crystal & symmetry & system & method & remark & formation energy [eV] \\
\hline
Hf2Zr2CN3 & P-6m2 & neutral N vacancy (next to 6 Hf), 32-atom cell, from the pure elements & DFT (PBEsol) & - & 4.35 \\
GaAs & - & neutral Ga-on-As antisite defect (Ga$_\text{As}$), 32-atom cell, Ga-rich growth conditions & DFT (PBEsol) & - & 1.47 \\
3R-InSe & - & neutral Se vacancy (V$_\text{Se}$) (site 1 of 2), 28-atom cell, Se-rich growth conditions & SevenNet-l3i5+D3(BJ) (machine-learned potential) & - & 2.00 \\
LiPd$_{7}$ & Fm$\bar{3}$m & neutral Pd vacancy (V$_\text{Pd}$) (next to 2 Li and 10 Pd), 32-atom cell, Pd-rich growth conditions & WC & doubtful: it includes the strain energy of another functional's geometry & 1.62 \\
CoNi$_{2}$S$_{4}$ & I4$_{1}$/amd & neutral C interstitial defect (C$_\text{i}$), 28-atom simulation cell, with respect to the elemental phases & r2SCAN meta-GGA & doubtful: it includes the strain energy of another functional's geometry & 3.56 \\
ordered Sc$_{0.5}$Al$_{0.25}$In$_{0.25}$N & Pmm2 & neutral In-on-Al antisite defect (In$_\text{Al}$), -1.6% biaxial strain in the (001) plane of the ordered structure, 32-atom supercell, referenced to the pure elements & PET-OMat-S (machine-learned potential) & - & 2.90 \\
ordered AgAl$_{0.5}$Ga$_{0.5}$Te$_{2}$ & I$\bar{4}$ & neutral Al vacancy (V$_\text{Al}$), 32-atom simulation cell, with respect to the elemental phases & r²SCAN+D3(BJ) & doubtful: it includes the strain energy of another functional's geometry & 3.22 \\
InGa$_{2}$P$_{3}$ & P6$_{3}$mc & neutral In vacancy (V$_\text{In}$), 36-atom simulation cell, with respect to the elemental phases & DFT-LDA & doubtful: it includes the strain energy of another functional's geometry & 3.74 \\
Hf2Zr2C3N & R-3m & neutral N interstitial, 32-atom cell, from the pure elements & DFT (PBEsol) & - & 2.29 \\
ScZnInO$_{4}$ & Imma & neutral In vacancy (V$_\text{In}$), 28-atom simulation cell, with respect to the elemental phases & DFT (PBE) & - & 7.42 \\
B1 TaC & - & neutral Ta vacancy (V$_\text{Ta}$), 32-atom cell, C-rich growth conditions & SevenNet-0 (machine-learned potential) & - & 1.79 \\
BeZnS$_{2}$ & P3m1 & neutral Be-on-Zn antisite defect (Be$_\text{Zn}$), -3% biaxial (0001) strain, 36-atom supercell, elemental reference states & DFT (PBE) & - & -0.88 \\